| Compound | Space group | Functional | Theoretical energy gap [eV] | experiment |
|---|---|---|---|---|
| magnesium oxide MgO | R-3m | HSE06 | 5.8 | MgO (Fm-3m): band gap 7.6 eV |